Calculated properties

PBEsol run on In4Ca9 [I4/m] finished: K_0 = 29 GPa
SevenNet-0 (machine-learned potential) run on SrCaNi4Sn2 [P-6m2] finished: K_0 = 63 GPa
PET-OMat-S (machine-learned potential) run on Na3Sr2CaSb2Bi [Amm2] finished: K_0 = 28 GPa
MACE-MPA-0 (machine-learned potential) run on NiRhF6 [P312] finished: K_0 = 52 GPa